{"compound": "CsRbTlInO4", "space_group": "P2/m", "method": "PBEsol", "Hill-averaged shear modulus G_H [GPa]": 37.26, "E_VRH [GPa]": 97.69, "highest phonon frequency at q = 0 for the cell used in the calculation [cm⁻¹]": 454.8, "ΔE_mix vs. P2/m Rb2TlInO4 and P2/m Cs2TlInO4 [meV/atom]": 1.081, "ν_H": 0.311, "longitudinal wave velocity of the polycrystalline aggregate [km s⁻¹]": 4.254}
{"compound": "Hg3MgSe2Te2", "space_group": "R3m", "method": "PET-MAD-S 1.6 (machine-learned potential)", "min. optical phonon freq. at Γ (imag. as negative) [cm⁻¹]": 17.04}
{"compound": "NaBO2", "space_group": "I-42d", "method": "SCAN+rVV10", "theoretical VBM–CBM gap [eV]": 7.09}
{"compound": "LiNaCl2", "space_group": "I-42d", "method": "PBEsol", "bulk modulus B [GPa]": 20}